Calculated properties

r2SCAN gives BeUSi (space group #194) a volume per atom of 18 Å^3/atom.